formula; system; theory; remark; result
polar o-ZrO2 co-doped with cation-site Ga (3.12%) and anion-site F (1.56%); stress-free, one quasi-random Zr31GaO63F cell, uniform polarization reversal through the tetragonal structure; PBEsol; not checked against measurements; "energy barrier for polarization reversal 36.3 meV per formula unit; energy of the polarization-reversed state with respect to the starting state, for a fixed dopant arrangement 11.0 meV per formula unit; P_s along c (ΔP/2) 50.7 μC/cm2"
polar orthorhombic (Pca21) Hf0.5Zr0.5O2 with Gd on 6.25% of the cation sites and compensating vacancies on 1.56% of the O sites; (001) film at -1% biaxial strain, one quasi-random Hf15Zr15Gd2O63 cell, uniform polarization reversal through the tetragonal structure; PBEsol; not checked against measurements; "energy barrier for polarization reversal 43.9 meV per formula unit; energy of the polarization-reversed state with respect to the starting state, for a fixed dopant arrangement 20.5 meV per formula unit; P_s along c (ΔP/2) 51.7 μC/cm2"
polar orthorhombic (Pca21) HfO2 with Ti on 6.25% of the cation sites; (001) film at -1% biaxial strain, one quasi-random Hf30Ti2O64 cell, uniform polarization reversal with oxygen crossing the cation planes, through Pbcm; LDA; not checked against measurements; "energy barrier for polarization reversal 144.5 meV per formula unit; energy of the polarization-reversed state with respect to the starting state, for a fixed dopant arrangement 0.1 meV per formula unit; P_s along c (ΔP/2) 67.0 μC/cm2"
cation-codoped polar orthorhombic HfO2 containing Al (6.25% of cation sites) and Ta (6.25% of cation sites); stress-free, one quasi-random Hf28Al2Ta2O64 cell, uniform polarization reversal through the tetragonal structure; r²SCAN; "not checked against measurements; the tetragonal structure is distorted"; "energy barrier for polarization reversal 46.6 meV per formula unit; energy of the polarization-reversed state with respect to the starting state, for a fixed dopant arrangement 2.6 meV per formula unit; P_s along c (ΔP/2) 46.3 μC/cm2"
wurtzite-structure Ga0.75Sc0.25N with 2.08% of its cation sites occupied by In; stress-free, one quasi-random Ga35Sc12InN48 cell, uniform polarization reversal through the layered hexagonal structure; LDA; not checked against measurements; "energy barrier for polarization reversal 252.2 meV per formula unit; energy of the polarization-reversed state with respect to the starting state, for a fixed dopant arrangement 3.5 meV per formula unit; P_s along c (ΔP/2) 123.5 μC/cm2"
wurtzite-structure ZnO with 8.33% of its cation sites occupied by Ca; stress-free, one quasi-random Zn44Ca4O48 cell, lowest unconstrained path found for polarization reversal in 48 formula units; LDA; not checked against measurements; energy barrier for polarization reversal 57.7 meV per formula unit
Hf0.5Zr0.5O2 (polar orthorhombic, Pca2_1) co-doped with La on 6.25% and Ga on 6.25% of cation sites, with charge-compensating vacancies on 3.12% of the O sublattice; stress-free, one quasi-random Hf14Zr14La2Ga2O62 cell, uniform polarization reversal with the polar and spacer layers swapping roles; LDA; not checked against measurements; "energy barrier for polarization reversal 22.7 meV per formula unit; energy of the polarization-reversed state with respect to the starting state, for a fixed dopant arrangement 11.9 meV per formula unit; P_s along c (ΔP/2) 44.9 μC/cm2"
polar orthorhombic (Pca21) ZrO2 with Ti on 6.25% of the cation sites; (001) film at +2% biaxial strain, one quasi-random Zr30Ti2O64 cell, uniform polarization reversal with oxygen crossing the cation planes, through Pbcm; HSE06 on r2SCAN+rVV10 geometries; not checked against measurements; energy barrier for polarization reversal 187.7 meV per formula unit